Computed values

Q: What does DFT-r2SCAN give for F interstitial in amorphous In-Ga-Zn-O (In:Ga:Zn = 1:1:4) (remark: a learned potential made the glass; not checked against measurements; a lower hop is often missed; one hop doesn't show how mobile it is)?
A: The spread (standard deviation) across sites of the lowest one-hop diffusion barrier of F, charge -1 is 0.32 eV.

Q: What does r²SCAN with a full core hole give for an O atom (neighbours In at 2.06 Å (which has 6 O), In at 2.07 Å (5 O), In at 2.14 Å (5 O)) in amorphous In-Ga-Zn oxide (In:Ga:Zn = 3:1:1) (defect-free, quenched sample 6, 1 eV broadening, energy scale calibrated to ZnO's measured peak) (remark: not checked against measurements; a learned potential made the glass)?
A: The σ_peak (O K-edge absorption, 1st of 2 peaks) is 1.05 Mb and the absolute height of the 2nd of 2 peaks in the oxygen K-edge absorption spectrum is 0.54 Mb.

Task: estimate the r²SCAN+rVV10 result for a metal-ferroelectric-metal stack of (111)-oriented Pca2_1 Hf0.5Zr0.5O2 and Rh(111) electrodes at zero bias (6 cation planes thick, ordered alloy, fcc Rh strained to fit the film, abrupt single-domain model, polarization counted from cubic fluorite, with 1/2 O added and 1/2 H added for each outermost cation at its top interface, polarized away from the top interface, at the interface that the polarization points away from) (remark: not checked against measurements).
Answer: number of contacts from film Zr to electrode Rh, normalized by interface area 2.2 per nm², shortest contact distance between film Zr and electrode Rh atoms 3.79 Å and mean contact distance d(Zr_film–Rh_electrode) 3.79 Å

Q: What does rev-vdW-DF2 give for the reaction Pt(MeCp)(CH3)2* → Pt(CH3)2* + (MeCp)* on Si-terminated PtSi(011) (axes b < a < c) (remark: this method missed its lab check)?
A: The barrier height from the adsorbed reactant to the transition state is 0.31 eV.

Task: estimate the ωB97M-V/SMD//B3LYP-D4 result for the aqueous reaction H2O + H16Ge10 (SMILES [GeH2]1[GeH]2[GeH2][GeH]3[GeH2][GeH]1[GeH2][GeH]([GeH2]2)[GeH2]3) → H18Ge10O (SMILES [OH][GeH2][GeH]1[GeH2][GeH]2[GeH2][GeH2][GeH2][GeH]([GeH2]1)[GeH2]2) (1 M undissociated species in pure water, implicit solvent only) (remark: checked against only a few measurements).
Answer: ΔG at 25 °C 48.0 kJ/mol and electronic reaction energy ΔE 24.8 kJ/mol

Q: What does one-shot HSE06 on r²SCAN+rVV10 orbitals and geometries give for the 6-cation-layer free-standing (0001) slab of hexagonal wurtzite ZnO (P63mc) ((2×2) cell, Cl⁻(ads) on the + face, H⁺(ads) on the − face, 4 of each per 36 Å²) (remark: this method missed its lab check; some molecules are loosely bound and turn easily; sensitive to the arrangement of H; the k-mesh can miss a band edge)?
A: The depth of the bulk valence band maximum below the vacuum level of the positive polar face is 8.41 eV and the depth of the bulk valence band maximum below the vacuum level of the negative polar face is 5.27 eV.

Task: estimate the ωB97M-V/SMD//B3LYP-D4 result for the aq. reaction producing H2SO4 + SiH3(OGeH3) from S(O)2(OH)(OOH) + SiH3(GeH3) (1 M undissociated species in pure water, implicit solvent only) (remark: checked against only a few measurements).
Answer: ΔG at 25 °C -449.5 kJ/mol and electronic reaction energy ΔE -452.8 kJ/mol

Q: What does PBEsol (partly with r²SCAN force constants) + T-matrix give for O on N's site in BN (space group F-43m) (charge +1) (remark: not checked against measurements; the defect's scattering is probably a little low; a charged defect's resonance can depend on the cell's size)?
A: The lowest resonant phonon-scattering frequency, sharp or broad, from the scattering phase shifts is 18 THz.

Task: estimate the r²SCAN with half a core hole result for an O atom (neighbours Ga at 1.85 Å (which has 4 O), Zn at 1.92 Å (5 O), In at 2.04 Å (5 O); 3.28 Å from the defect) at an O vacancy (charge 0; the missing O was bonded to 1 In, 1 Ga and 2 Zn; nearest metals Ga at 1.6 Å, In at 1.6 Å, Zn at 2.7 Å, Zn at 2.9 Å and Ga at 3.1 Å) in non-crystalline In–Ga–Zn oxide with [In]:[Ga]:[Zn] = 1:1:2 (broadening width 1 eV, energies corrected to reproduce the experimental peak in ZnO) (remark: such values missed their lab check; a learned potential made the glass).
Answer: E_onset (O K-edge, σ = 0.25 Mb) 531.49 eV, O K-edge XAS centroid (528–548 eV) 539.08 eV, oxygen K-edge absorption peak energy (1st of 4 peaks) 532.9 eV, position of the 2nd of 4 oxygen K-edge absorption peaks 537.5 eV, oxygen K-edge NEXAFS peak position (3rd peak out of 4) 541.2 eV and O K-edge NEXAFS peak position (4th of 4) 545.5 eV

Task: estimate the G0W0@ωB97X-D3(BJ)//ωB97X-D3(BJ) result for gaseous C2F5CH2OH (name: 2,2,3,3,3-pentafluoro-1-propanol).
Answer: binding energy of occupied level 7, counted from the highest, with levels of like energy grouped 16.8 eV, binding energy of occupied level 8, counted from the highest, with levels of like energy grouped 17.3 eV, binding energy of occupied level 9, counted from the highest, with levels of like energy grouped 17.9 eV, binding energy of occupied level 10, counted from the highest, with levels of like energy grouped 19.5 eV and binding energy of occupied level 11, counted from the highest, with levels of like energy grouped 19.7 eV

Task: estimate the PBEsol ΔSCF on HSE06 geometries result for an O atom (bonded to 2 Al at 1.68 to 1.74 Å with an angle of 125°; 2.1 Å from the defect's centre; 1.7 Å into the amorphous Al2O3 from the interface) at an O vacancy (charge +2; 0.5 Å into the amorphous Al2O3 from the interface) in a stack of amorphous SiO2 with an amorphous Al2O3 overlayer (remark: atoms' shifts narrowly missed their lab check; one small model of the interface; includes a wider rearrangement of the stack).
Answer: change in the same atom's O 1s binding energy on introducing the defect -1.45 eV, initial-state term of ΔE_B(O 1s) relative to the same atom in the defect-free model -1.23 eV and final-state relaxation contribution to the O 1s BE shift vs. the same atom with no defect -0.22 eV

Q: What does DFT-HSE06 give for an In vacancy near the interface of HfO2 on In-terminated InAs(001) (3.5 Å into the InAs from interface 2, the lower cation-terminated (001) face of InAs against HfO2, at a site bonded to 4 As, Fermi level at the VBM of InAs, against tetragonal In) (remark: one site in one model; not converged with the cell's size; a hybrid's energy for a metal is a doubtful reference; not checked against measurements)?
A: The formation energy for a defect charge of -1 is 3.15 eV.